Simulation summary

Formula; Space group; System; Method; Result
BaAl(BO3)F2; P-62c; (0001) surface, ending in AlBO3 over F and, on the other side, ending in F over Ba; r²SCAN; "mean surface energy 0.66 J/m²; filled surface states above valence top 0.45 eV; mean tensile surface stress averaged over directions 0.9 N/m"
zincblende gallium(III) arsenide; F-43m, No. 216; complex of substitutional Cu on the Ga site and substitutional S on the As site (Cu_{Ga}–S_{As}); r²SCAN; "binding energy (positive if they attract) (Cu_Ga(-1) + S_As(+1) → Cu_Ga–S_As(0)) 0.66 eV; binding energy (positive if they attract) (Cu_Ga(-2) + S_As(+1) → Cu_Ga–S_As(-1)) 0.90 eV"
beta-arsenic(III) telluride(01-111); -; terminated by Te over As, from the bulk band edges; r²SCAN+rVV10; ionization potential 4.80 eV
Nb2O2(Se2O5)(SeO3)2; Pc, No. 7; substitutional F on the O site (F_{O}), site 2a at 0.59 0.1 0.33, in the growth that favours it most; r²SCAN with HSE06 band edges; formation energy with Fermi level in mid gap 0.47 eV